| crystal | case | functional | remark | smallest bond length d(Cu–H) [Å] | longest Cu–H bond [Å] | bond length d(Cu-O) [Å] | substrate–adsorbate bond distance d(Cu–Si) [Å] |
|---|---|---|---|---|---|---|---|
| pristine Cu₂O(111) | surface Cu atom (bonded to 2 H and O, and to Si of the adsorbate; 0.3 Å below the adsorbate-free surface's top heavy atom) beside reacted SiH3(NiPr2) (split into C6H16NSi (on Cu and O) and H (on Cu)), surface concentration Γ = 0.81 nm⁻² | r2SCAN+rVV10 | another termination may be more stable; the surface is metastable, as it has a lower form; includes a rearrangement of the slab; other products may be lower | 1.67 | 1.78 | 1.92 | 2.80 |